Calculated properties

When Zn<sub>4</sub>GeTe<sub>5</sub> (space group I-4) is calculated with r2SCAN, the ε<sub>∞</sub> (r2SCAN) is 9.16.
When MgB<sub>12</sub>C<sub>2</sub> (space group Imma) is calculated with r2SCAN, the ε<sub>∞</sub> (r2SCAN) is 7.40.
When chalcopyrite zinc silicon nitride is calculated with r2SCAN, the ε<sub>∞</sub> (r2SCAN) is 4.84.
We ran r2SCAN on Bi<sub>2</sub>Zn<sub>3</sub>S<sub>6</sub> (space group I-43m) and found that its ε<sub>∞</sub> (r2SCAN) is 5.71.
When ThAgAsO (space group P4/nmm) is calculated with r2SCAN, the ε<sub>∞</sub> (r2SCAN) is 13.17.
We ran r2SCAN on Sn<sub>3</sub>BN<sub>3</sub> (space group P6<sub>3</sub>/m) and found that its ε<sub>∞</sub> (r2SCAN) is 18.30.
We ran r2SCAN on CuZnGa<sub>2</sub>Si<sub>3</sub>BN<sub>8</sub> (space group Pc) and found that its ε<sub>∞</sub> (r2SCAN) is 5.19.
When P<sub>4</sub>S<sub>3</sub> (phosphorus sesquisulfide) (space group Pnma) is calculated with r2SCAN, the ε<sub>∞</sub> (r2SCAN) is 4.65.
We ran r2SCAN on InAsSe<sub>3</sub> (space group Cmc2<sub>1</sub>) and found that its ε<sub>∞</sub> (r2SCAN) is 11.93.
When Al<sub>2</sub>Si<sub>2</sub>O<sub>7</sub> (space group C2/c) is calculated with r2SCAN, the ε<sub>∞</sub> (r2SCAN) is 2.71.
We ran r2SCAN on LiGeSeS (space group P-1) and found that its ε<sub>∞</sub> (r2SCAN) is 5.60.
When Zn3BN3 (space group P63/mmc) is calculated with r2SCAN, the ε<sub>∞</sub> (r2SCAN) is 5.49.
We ran r2SCAN on La<sub>3</sub>Cu<sub>3</sub>Sn<sub>2</sub>Se<sub>2</sub> (space group I2<sub>1</sub>3) and found that its ε<sub>∞</sub> (r2SCAN) is 22.99.
We ran r2SCAN on RbTl3Cl2F2 (space group R-3m) and found that its ε<sub>∞</sub> (r2SCAN) is 3.74.
We ran r2SCAN on ZnAl<sub>2</sub>SiN<sub>4</sub> (space group Cm) and found that its ε<sub>∞</sub> (r2SCAN) is 4.53.
We ran r2SCAN on Zn<sub>15</sub>PdSn<sub>8</sub>O<sub>32</sub> (space group C2/m) and found that its ε<sub>∞</sub> (r2SCAN) is 4.26.
We ran r2SCAN on RaS (radium sulfide) (space group Cmcm) and found that its ε<sub>∞</sub> (r2SCAN) is 5.03.
We ran r2SCAN on Cs<sub>2</sub>TcO<sub>3</sub>F<sub>3</sub> (space group P6<sub>3</sub>mc) and found that its ε<sub>∞</sub> (r2SCAN) is 2.65.
We ran r2SCAN on Cu<sub>3</sub>Cd<sub>2</sub>Zn<sub>2</sub>Al<sub>3</sub>Te<sub>8</sub>Se<sub>2</sub> (space group C2) and found that its ε<sub>∞</sub> (r2SCAN) is 8.01.
When SrCa<sub>2</sub>Pb<sub>4</sub>S<sub>7</sub> (space group C2/m) is calculated with r2SCAN, the ε<sub>∞</sub> (r2SCAN) is 7.56.
We ran r2SCAN on Li<sub>2</sub>Al<sub>2</sub>W<sub>3</sub>TeO<sub>16</sub> (space group P2) and found that its ε<sub>∞</sub> (r2SCAN) is 4.23.
When In2GaAlP4 (space group P-42c) is calculated with r2SCAN, the ε<sub>∞</sub> (r2SCAN) is 8.94.
When Bi<sub>3</sub>SbS<sub>6</sub> (space group P2<sub>1</sub>/m) is calculated with r2SCAN, the ε<sub>∞</sub> (r2SCAN) is 11.43.
When MgTe<sub>6</sub>O<sub>13</sub> (space group R-3) is calculated with r2SCAN, the ε<sub>∞</sub> (r2SCAN) is 4.74.
We ran r2SCAN on Pb4Mg2Nb3SbO20 (space group Cm) and found that its ε<sub>∞</sub> (r2SCAN) is 5.62.
When ZnDyCsSe3 (space group Cmcm) is calculated with r2SCAN, the ε<sub>∞</sub> (r2SCAN) is 5.08.
We ran r2SCAN on ZnIn<sub>2</sub>SiN<sub>4</sub> (space group Pmn2<sub>1</sub>) and found that its ε<sub>∞</sub> (r2SCAN) is 5.86.
We ran r2SCAN on Cd<sub>2</sub>TeS (space group P3m1) and found that its ε<sub>∞</sub> (r2SCAN) is 6.68.
We ran r2SCAN on MgBeSn<sub>2</sub>As<sub>4</sub> (space group I-4) and found that its ε<sub>∞</sub> (r2SCAN) is 10.96.
When Tl2CuVTe4 (space group Fddd) is calculated with r2SCAN, the ε<sub>∞</sub> (r2SCAN) is 12.19.
We ran r2SCAN on ZnSnP<sub>2</sub> (zinc tin phosphide) (space group P-4m2) and found that its ε<sub>∞</sub> (r2SCAN) is 10.66. Experiment gives ZnSnP2 (sphalerite, F-43m) an electronic permittivity of 8.3.
When PtGeSe (space group P2<sub>1</sub>3) is calculated with r2SCAN, the ε<sub>∞</sub> (r2SCAN) is 20.11.